Task: estimate the DFT-r2SCAN result for Pd2OF2 (C2/c).
Answer: density 6.14 g/cm³, energy above competing phases 292 meV/atom and cohesive energy 3.35 eV/atom

Task: estimate the r²SCAN+rVV10 result for LaPBr (C2/m).
Answer: volume 29.1 Å³ per atom

Q: What does DFT-r2SCAN give for MgH2 (Fd-3m)?
A: The density is 1.14 g/cm³, the energy above competing phases is 74 meV/atom and the cohesive energy is 2.32 eV/atom.
In experiments on MgH2 (P42/mnm), the density is 1.45 g/cm³ and the cohesive energy is 658.3 kJ/mol (298 K).

Task: estimate the DFT-HSE06 result for BaGd2O4 (Pnma).
Answer: calculated least direct gap 4.71 eV and density 7.58 g/cm³